| Formula | Symmetry | System | Functional | Remark | Result |
|---|---|---|---|---|---|
| LuAP (LuAlO3) | No. 74 | neutral missing O atom (3-fold site), simulation box of 40 atoms | DFT-r2SCAN | - | calculated maximum bandgap in the neighbourhood of the Fermi energy 2.847 eV; calculated occupied-unoccupied gap 2.230 eV |
| ScCuSe2(11-20) surface | No. 156 | 15.5 Å thick | rMS-RPBEl | - | E_vac − E_CBM 3.6 eV |
| chalcopyrite ZnSnAs2 | I-42d | Ga substituting for Sn, 1 in 8 | DFT-HSE06 | doubtful: it includes the strain energy of another functional's geometry | substitutional energy 0.2 eV |
| ZrNH(110) surface | No. 216 | 8.8 Å thick | DFT-r2SCAN | - | E_vac − E_CBM 2.8 eV |
| TaW3Mo | No. 42 | - | DFT-PBEsol | - | density of states within about 0.4 eV of the Fermi energy 0.471 states/eV per atom; G_VRH 129.9 GPa; polycrystalline Young's modulus (Hill) 339.2 GPa; polycrystalline Poisson's ratio ν (Hill average) 0.305; longitudinal wave speed cL in a polycrystal 5.183 km s⁻¹; S-wave velocity of the polycrystalline material 2.744 km s⁻¹ |
| Rb2NiH4 | - | (100) film, about 9 Å thick (on the ordered crystal's own axes), with Cl for the outermost H | DFT-r2SCAN | - | ionization energy 5.6 eV |
| HfCoPt2(100) surface | No. 139 | 5.8 Å thick | PET-OMat-S (machine-learned potential) | - | E_surf 2.1 J/m² |
| FeTeO3F(001) surface | No. 14 | 12.3 Å thick | DFT-PBEsol | not the ground state | E_surf 1.1 J/m² |
| fluorite-type PtSn2 | - | Cd-for-Pt substitution, on 1 of 8 sublattice sites | HISS | doubtful | density of states within about 0.4 eV of the Fermi energy 0.324 states/eV per atom |
| AlB2-type titanium diboride | - | - | optB88-vdW | - | density of states within about 0.4 eV of the Fermi energy 0.143 states/eV per atom |
| Hf3Cu(110) surface | No. 123 | 4.4 Å thick | DFT-HSE06 | doubtful: it includes the strain energy of another functional's geometry | E_surf 1.7 J/m² |
| Ta4Mo3(0001) surface | No. 166 | 19.6 Å thick | DFT-r2SCAN | - | average distance from each atom to its closest neighbor 2.702 Å; height difference between the highest and lowest nuclei in the film 18.21 Å; smallest interatomic separation 2.540 Å |